Calculated properties

Sn13Co2 [P-1], Pb_Sn defect (site 1 of 7), substitution level 1/26
functional: r²SCAN
N(E) within ~0.4 eV of E_F: 0.397 states/eV per atom

EuGe2-type barium silicide, Ta_Ba defect, substitution level 1/9
functional: r²SCAN
mean dopant-site bond length (CN = 6): 2.770 Å
ΔV_atom/V_atom: -2.142 %

NaGeSb [P6_3mc], (10-10)-oriented surface, film thickness 7.0 Å
functional: HSE06
computed direct band gap: 1.132 eV

ordered HfSe1.4Te0.6 [P3m1]
functional: r2SCAN+SOC
N(E) within ~0.4 eV of E_F: 0.197 states/eV per atom